When a C atom (bonded to 2 H, C and Al; C-C 1.54 Å, C-Al 1.98 Å) of intact adsorbed AlEt3 on clean (-111) face of ZrO<sub>2</sub> in the monoclinic phase (areal coverage of 0.75 per square nanometer) is calculated with HSE06 ΔSCF on r2SCAN+rVV10 geometries (remark: its lab check passed, but had no case like this), the C 1s binding energy (referenced to the vacuum level of the adsorbate-free surface, calibrated to one measured line) is 288.03 eV. We ran HSE06 ΔSCF on r2SCAN+rVV10 geometries on a C atom (bonded to H and 2 C, and to Ga of the surface) of intact adsorbed MgCp2 on pristine GaAs(110) (areal coverage of 0.74 per square nanometer) (remark: its lab check passed, but had no case like this; partly dissociated, with a bond stretched by over 18%) and found that its C 1s binding energy (referenced to the vacuum level of the adsorbate-free surface, calibrated to one measured line) is 289.00 eV. We ran HSE06 ΔSCF on r2SCAN+rVV10 geometries on a C atom (in C2H6Ga; bonded to 3 H and Ga; one of 2 alike) of reacted GaMe3 (split into C2H6Ga (on O) and CH3 (on Al)) on bare amorphous Al2O3 (coverage 0.90 per nm²) (remark: its lab check passed, but had no case like this; one small patch, and a learned potential made the glass; other products may be lower) and found that its C 1s binding energy (referenced to the vacuum level of the adsorbate-free surface, calibrated to one measured line) is 289.23 eV. When a C atom (bonded to 2 H and 2 C; one of 2 alike) of intact adsorbed BuSH on clean Ge(100)-p(2×2) surface with asymmetric dimers (areal coverage of 0.78 per square nanometer) is calculated with r2SCAN ΔSCF on r2SCAN+rVV10 geometries (remark: its lab check passed, but had no case like this), the C 1s binding energy (referenced to the vacuum level of the adsorbate-free surface, calibrated to one measured line) is 289.99 eV. When an added C atom (bonded to 1 Al at 1.89 Å and 4 Mo at 2.01 to 2.34 Å; 0.9 Å outside the electrode's outer plane) at C on O's site (0.9 Å outside the electrode's outer plane) in a stack of Mo(110)/a-Al<sub>2</sub>O<sub>3</sub>/Mo(110) (+6.2 O/nm²) is calculated with LAK ΔSCF on r2SCAN geometries (remark: atoms' shifts narrowly missed their lab check; one small model of the interface; the stack has a lower, rebuilt form; includes a wider rearrangement of the stack; atoms move off their sites; the oxide's binding energies are probably too high), the Fermi-level-referenced C 1s binding energy (calibrated with one measured line) is 282.03 eV. We ran HSE06 ΔSCF on r2SCAN+rVV10 geometries on a C atom (in C4H12N2Sb; bonded to 3 H and N; 1.1 Å above the adsorbate-free surface's top heavy atom; one of 3 alike) of the adsorbed product of the step O-H* + Sb(NMe2)3 → O-Sb(NMe2)2* + HNMe2 on hydroxylated monoclinic HfO2(-111), with 2.3 terminal OH and 2.3 bridging OH per nm² (coverage 0.76 per nm²) (remark: its lab check passed, but had no case like this; the product may have lower forms; less sure, as electrons probably drifted into a level that the hole pulls down) and found that its C 1s binding energy (referenced to the vacuum level of the adsorbate-free surface, calibrated to one measured line) is 290.84 eV. When a C atom (in C5H14NOSn; bonded to H, 2 C and Sn) of the adsorbed product of the step O-Sn(iPr)(NMe2)2* + H2O → O-Sn(iPr)(NMe2)(OH)* + HNMe2 (earlier: Sn(iPr)(NMe2)3 binds at O-H and loses NMe2 as HNMe2) on OH-terminated amorphous InGaZnO<sub>4</sub> (6.9 OH nm⁻²) (areal coverage of 0.86 per square nanometer) is calculated with r2SCAN ΔSCF on r2SCAN+rVV10 geometries (remark: its lab check passed, but had no case like this; one small patch, and a learned potential made the glass; the surface is metastable, as it has a lower form; the product may have lower forms), the C 1s binding energy (referenced to the vacuum level of the adsorbate-free surface, calibrated to one measured line) is 289.50 eV. When a C atom (in C5H12CuNO; bonded to 3 H and N; 1.3 Å above the adsorbate-free surface's top heavy atom) of the adsorbed product of the step O-H* + Cu(dmap)2 → O-Cu(dmap)* + Hdmap (dmap = 1-dimethylamino-2-propoxo) on hydroxylated α-cristobalite SiO<sub>2</sub>(101) (single silanols, 4.9 OH/nm²) (areal coverage of 0.61 per square nanometer) is calculated with PBEsol ΔSCF on r2SCAN+rVV10 geometries (remark: its lab check passed, but had no case like this; the product may have lower forms), the C 1s binding energy (referenced to the vacuum level of the adsorbate-free surface, calibrated to one measured line) is 291.70 eV. When a C atom (bonded to H and 2 C, and to 2 W of the surface) of intact adsorbed tricarbonyl(1,3-cyclohexadiene)ruthenium on clean W(110) (areal coverage of 0.88 per square nanometer) is calculated with r2SCAN ΔSCF on r2SCAN+rVV10 geometries (remark: its lab check passed, but had no case like this; partly dissociated, with a bond stretched by over 18%), the C 1s BE (vs. E<sub>F</sub>, one-point calibration to experiment) is 284.43 eV. We ran PBEsol ΔSCF on r2SCAN+rVV10 geometries on a C atom (in CHO2; bonded to H and 2 O) of reacted HCOOH (split into CHO2 (on Zn) and H (on O)) on hydroxylated w-ZnO(10-10), 3.0 OH_t + 3.0 OH_b + 3.0 H<sub>2</sub>O per nm² (areal coverage of 0.75 per square nanometer) (remark: other products may be lower; less sure, as electrons probably drifted into a level that the hole pulls down) and found that its C 1s binding energy (referenced to the vacuum level of the adsorbate-free surface, calibrated to one measured line) is 292.91 eV. When a C atom (in C10H9Co2O4; bonded to 3 H and C; one of 3 alike) of reacted dicobalt hexacarbonyl tert-butylacetylene (split into C10H9Co2O4 (on Ir), 2 × CO (on Ir) and H (on Ir)) on clean Ir(111) (areal coverage of 0.63 per square nanometer) is calculated with r2SCAN ΔSCF on r2SCAN+rVV10 geometries (remark: its lab check passed, but had no case like this; other products may be lower; a charge-transfer final state, so the main line may lie higher), the C 1s BE (vs. E<sub>F</sub>, one-point calibration to experiment) is 283.56 eV. We ran HSE06 ΔSCF on r2SCAN+rVV10 geometries on a C atom (in C2H6N; bonded to 3 H and N; one of 2 alike) of reacted ZrCp(NMe2)3 (split into C9H17FN2Zr (with F from the slab, on F) and C2H6N (on Si)) on F-terminated Si(100)-(2×1) (one F per dimer atom) (areal coverage of 0.85 per square nanometer) (remark: its lab check passed, but had no case like this; other products may be lower) and found that its C 1s binding energy (referenced to the vacuum level of the adsorbate-free surface, calibrated to one measured line) is 291.03 eV. When a C atom (bonded to 2 F and C) of intact adsorbed hexafluorobutadiene on β-Si<sub>3</sub>N<sub>4</sub> (0001) surface without adsorbates (areal coverage of 0.67 per square nanometer) is calculated with HSE06 ΔSCF on r2SCAN+rVV10 geometries (remark: its lab check passed, but had no case like this; the surface is metastable, as it has a lower form; at best metastable, as a reacted form is lower; less sure, as electrons probably drifted into a level that the hole pulls down), the C 1s binding energy (referenced to the vacuum level of the adsorbate-free surface, calibrated to one measured line) is 296.63 eV. We ran r2SCAN ΔSCF on r2SCAN+rVV10 geometries on a C atom (bonded to H, O and 2 C; one of 4 alike) of intact adsorbed Ti(OiPr)4 on clean (001) face of TiSi<sub>2</sub> in the C54 structure (areal coverage of 0.64 per square nanometer) (remark: its lab check passed, but had no case like this; the thin slab distorts; the surface is metastable, as it has a lower form) and found that its C 1s BE (vs. E<sub>F</sub>, one-point calibration to experiment) is 286.43 eV. We ran PBEsol ΔSCF on r2SCAN+rVV10 geometries on a C atom (in C5H7O2; bonded to 3 H and C; one of 2 alike) of reacted acetylacetone (enol) (split into C5H7O2 (on C and Si) and H (on C)) on 4H-SiC (11-20), clean (areal coverage of 0.93 per square nanometer) (remark: other products may be lower) and found that its C 1s binding energy (referenced to the vacuum level of the adsorbate-free surface, calibrated to one measured line) is 289.95 eV and its C 1s relative binding energy (substrate line set to zero) is 1.85 eV. We ran PBEsol ΔSCF on r2SCAN+rVV10 geometries on a C atom (bonded to H and 2 C, and to Co of the surface; one of 3 alike) of intact adsorbed benzotriazole on clean Co(0001) (areal coverage of 1.19 per square nanometer) (remark: its lab check passed, but had no case like this) and found that its C 1s BE (vs. E<sub>F</sub>, one-point calibration to experiment) is 284.73 eV.